DFT results

Nb1 Ta2 W3 (Cmmm) was studied in optB88-vdW, where its electronic DOS in a window of about ±0.2 eV centered on the Fermi energy equals 0.718 states/eV per atom.
Within GFN1-xTB (tight binding), Ge8 Pb1 Si3 (P3m1) is found to have a volume per atom of 25 A^3/atom.
Sb1 Y1 Zn5 (P4/mmm) was studied in GGA-PBEsol, where its volume per atom equals 20 A^3/atom.
Within PBE0, Ga2 In1 N5 Sc2 (Immm) is found to have a bulk elastic modulus of 217 GPa.
Within r²SCAN+SOC, Mo2 W1 (P-1) is found to have a volume per atom of 16 A^3/atom.
Within r²SCAN, Ni1 V4 (C2/m) (-3% biaxial strain in the (001) plane) is found to have a volume per atom of 12 A^3/atom.
Cu2 Fe1 Ga1 Te4 (I-4) was studied in HSE (remark: doubtful: it includes the strain energy of another functional's geometry), where its formation energy from the elements equals -0.3 eV/atom.
Within DFT-LDA, Zr4Ta4AgAu3 (I4mm) (remark: doubtful: it includes the strain energy of another functional's geometry) is found to have a formation energy from the elements of -0.3 eV/atom.
Within r²SCAN, Hf1 N2 O1 Ti1 (I4mm) is found to have a volume per atom of 16 A^3/atom.
Within r²SCAN, monoclinic ZnWO<sub>4</sub> (+1% uniaxial strain along [010]) is found to have a softest optical mode frequency at q = 0 (negative if unstable) of 85.54 cm^-1.
Ag1 Li1 S1 (F-43m) was studied in PET-OMAD-S (machine-learned potential), where its longitudinal acoustic velocity (polycrystalline average) equals 4.065 km/s, its polycrystalline transverse sound velocity equals 1.931 km/s and its Debye temperature from elastic constants equals 251.4 K.
Within GGA-PBEsol, Cs2 I4 Se1 (I4/mmm) (-1.2% biaxial strain in the (001) plane) is found to have a volume per atom of 49 A^3/atom.
Within TASK, KNa2BiBr6 (R3) (-0.8% biaxial strain in the (0001) plane) is found to have a computed minimum direct band gap of 4.911 eV.
Nb2W (I4/mmm) was studied in SCAN, where its electronic DOS in a window of about ±0.2 eV centered on the Fermi energy equals 0.953 states/eV per atom and its Fermi velocity averaged over the Fermi surface equals 5.275 10⁵ m/s.
Within GGA-PBEsol, Al2LaInSi (I4mm) is found to have a formation energy from the elements of -0.3 eV/atom.
Within HSE, CaZn5O6 (C222) is found to have a computed E<sub>g</sub> of 2.9 eV.